First-principles data

r²SCAN+rVV10 run on InGeTe₂ in #166 finished: specific surface energy of the easiest face in its most favourable termination = 0.29 J m⁻², WF of the most easily formed facet in its most stable termination = 4.78 eV
r2SCAN meta-GGA run on Ti₃Nb₂C₄ in #12 finished: specific surface energy of the easiest face in its most favourable termination = 1.96 J m⁻², WF of the most easily formed facet in its most stable termination = 3.99 eV
r2SCAN meta-GGA run on Zr₅Sn₃O in #193 finished: specific surface energy of the easiest face in its most favourable termination = 0.96 J m⁻², WF of the most easily formed facet in its most stable termination = 4.02 eV
r2SCAN meta-GGA run on NiRh₄Ge₂ in #166 finished: specific surface energy of the easiest face in its most favourable termination = 1.39 J m⁻², WF of the most easily formed facet in its most stable termination = 4.71 eV
r2SCAN meta-GGA run on Ti2ZnN in Cmcm finished: specific surface energy of the easiest face in its most favourable termination = 1.76 J m⁻²
r2SCAN meta-GGA run on YRhZn in #62 finished: specific surface energy of the easiest face in its most favourable termination = 1.22 J m⁻²
r²SCAN+rVV10 run on Y₃ZnC₃ in #51 finished: specific surface energy of the easiest face in its most favourable termination = 1.10 J m⁻², WF of the most easily formed facet in its most stable termination = 3.41 eV
r2SCAN meta-GGA run on ScMg₂Ni in #139 finished: specific surface energy of the easiest face in its most favourable termination = 0.78 J m⁻², WF of the most easily formed facet in its most stable termination = 3.33 eV
r2SCAN meta-GGA run on CuCdIn in #69 finished: specific surface energy of the easiest face in its most favourable termination = 0.53 J m⁻²
r2SCAN meta-GGA run on Sc₂O in #164 finished: specific surface energy of the easiest face in its most favourable termination = 1.11 J m⁻², WF of the most easily formed facet in its most stable termination = 3.18 eV
r2SCAN meta-GGA run on PaSc₂ in #166 finished: specific surface energy of the easiest face in its most favourable termination = 1.21 J m⁻², WF of the most easily formed facet in its most stable termination = 3.68 eV
r2SCAN meta-GGA run on ScPdGa in #62 finished: specific surface energy of the easiest face in its most favourable termination = 1.27 J m⁻², WF of the most easily formed facet in its most stable termination = 3.81 eV
r2SCAN meta-GGA run on Ca₂Cu₁₂Zn₅ in #166 finished: specific surface energy of the easiest face in its most favourable termination = 1.00 J m⁻², WF of the most easily formed facet in its most stable termination = 2.29 eV
r²SCAN+rVV10 run on ScRhSi₂ in #62 finished: specific surface energy of the easiest face in its most favourable termination = 1.80 J m⁻²
r2SCAN meta-GGA run on MnFeSi₂ in #4 finished: specific surface energy of the easiest face in its most favourable termination = 1.85 J m⁻², WF of the most easily formed facet in its most stable termination = 4.44 eV
r2SCAN meta-GGA run on Co10AlB3 in Fm-3m finished: specific surface energy of the easiest face in its most favourable termination = 2.11 J m⁻², WF of the most easily formed facet in its most stable termination = 4.73 eV